Computed values

Task: estimate the PET-OMat-S (machine-learned potential) result for Zr₄InGeN₂ [P-6m2].
Answer: shear modulus (Hill average) 70.37 GPa, Young's modulus (Hill average) 179.9 GPa, elastic constant C11 217.6 GPa, elastic constant C12 97.28 GPa, elastic constant C13 92.22 GPa and elastic constant C33 218.1 GPa

Task: estimate the GGA-PBEsol result for Ag₄AuSn [C2] (-2.4% strain applied along the [001] axis).
Answer: volume 17.5 Å³/atom

Q: What does HISS give for NiSn₂ [Fm-3m] (remark: doubtful)?
A: The density of states within about 0.4 eV of the Fermi level is 0.235 states/eV per atom.

Task: estimate the r²SCAN result for HfAlSi [Fdd2].
Answer: density 7.519 g/cm³, mean distance to the nearest neighbour 2.721 Å, lattice constant a 5.163 Å, lattice constant b 9.204 Å, lattice constant c 8.683 Å and mean distance from the Hf site to its 10 nearest neighbours 2.862 Å

Task: estimate the r²SCAN result for CsNa₂Sb [R-3m].
Answer: volume 39.0 Å³/atom

Task: estimate the r²SCAN result for Mg₂Ge₄Te₂SSe₃ [Cm].
Answer: volume 24.0 Å³/atom

Q: What does GGA-PBEsol give for BeHgMg2Se4 [R3m] (remark: without LO-TO splitting)?
A: The highest zone-center phonon is 513 cm-1.

Task: estimate the r²SCAN+D4 result for trigonal AgC₂N₃ [P3₁21] (+3% strain applied along the [1-100] axis).
Answer: lowest optical phonon at the zone centre (negative if imaginary) 13.27 cm⁻¹, mean electronic relative permittivity 3.723 and long-wavelength refractive index (mean over directions) 1.929